Calculated properties

Task: estimate the PBEsol result for Li2Ga2Se3S (Cm).
Answer: V/N 22 Å^3/atom

Q: What does PW91 give for Li2Sc (I4/mmm, no. 139)?
A: The V/N is 20 Å^3/atom.